Formula & Symmetry & Case & Theory & Calculated energy band gap [eV] & experimental value \\
\hline
orthorhombic BVO & - & - & hybrid DFT (HSE06) & 3.73 & - \\
F32Ge7Hf3SiTc & Pm & - & hybrid DFT (HSE06) & 4.33 & - \\
B9C2N9 & Pm & - & hybrid DFT (HSE06) & 0.61 & - \\
B12CLi2Si & Ima2 & - & hybrid DFT (HSE06) & 2.91 & - \\
CrB-type SrGe & Cmcm & - & DFT (r2SCAN) & 0.00 & - \\
ordered Hg0.25Cd0.75Te & P-43m & - & evGW0 & 1.29 & Hg0.25Cd0.75Te (alloy, F-43m): optical gap 1.15 eV (film, electrodeposited as x = 0.72, annealed at 300 C with Hg loss, optical absorption) \\
HgMgN4Si2 & I-4 & - & DD-RSH-CAM with spin-orbit coupling & 3.12 & - \\
CoLiP & P4/nmm & - & DFT (r2SCAN) & 0.00 & - \\
Ba7GdKO32Sr7 & P1 & - & hybrid DFT (HSE06) & 4.69 & - \\
NaS4YZn2 & P-3m1 & - & hybrid DFT (HSE06) & 2.99 & - \\
strontium gallium germanate & P321 & - & G0W0 with spin-orbit coupling & 5.43 & - \\
LiAgCdSiS4 & I-4 & - & hybrid DFT (HSE06) & 3.23 & - \\
BePd & Pnma & - & DFT (r2SCAN) & 0.00 & - \\
Y3Mg2AlSi2O12 & I41/acd & start: r²SCAN & GW (G0W0 from r2SCAN) & 6.83 & - \\
As6O25Si5 & R3 & - & DFT (r2SCAN) & 3.44 & - \\
N3Re5Ti & P6_3mc & - & DFT (r2SCAN) & 0.00 & - \\
Ba5Bi7O18 & P1 & - & hybrid DFT (HSE06) & 0.49 & - \\
RuSe4W2 & P-1 & - & hybrid DFT (HSE06) & 0.99 & - \\
ordered Ga0.5Al0.5Sb & R3m & - & HSE06+D3 & 1.21 & - \\
Cs2Zr9C6Bi2Te2 & R-3 & - & DFT (r2SCAN) & 0.00 & - \\
copper magnesium tin sulfide & I-42m & - & DD-RSH-CAM with spin-orbit coupling & 2.08 & band gap 1.6 eV \\
AlBa12Ga3O24Te2 & Pm & - & hybrid DFT (HSE06) & 4.03 & - \\
BaCuS3Y & Cmcm & - & hybrid DFT (HSE06) & 2.11 & - \\
Ag7As16BGeIn24Se15 & Cm & - & HSEsol & 0.00 & - \\
molybdenum(VI) oxide & R3c & - & G0W0 with spin-orbit coupling & 3.87 & MoO3 (Pnma): band gap 3.1 eV (n-type) \\
zirconium nickel tin half-Heusler & - & - & hybrid DFT (HSE06) & 0.58 & band gap 0.66 eV (half-Heusler, single crystal, ARPES) \\
Rb3NbTeS3 & F-43m & - & DD-RSH-CAM with spin-orbit coupling & 3.28 & - \\
LaRu2SiC & Cmcm & - & DFT (r2SCAN) & 0.00 & - \\
FeLaMgO5Sr & P4mm & - & hybrid DFT (HSE06) & 3.69 & - \\
Ag24Al6F48GdIn & P-1 & - & hybrid DFT (HSE06) & 3.15 & - \\
AsCdGaS2Zn & P3m1 & - & G0W0 with spin-orbit coupling & 1.66 & - \\
Gd16Ti15O45(BO3) & P1 & - & r2SCAN+U & 1.09 & - \\